DFT results

PBEsol+D3 gives Cu2Sn3Pb intermetallic (#224) (remark: doubtful: it includes the strain energy of another functional's geometry) an E_mix (ref. CuSn2 and CuPb2, both Fm-3m) of 12.44 meV per atom.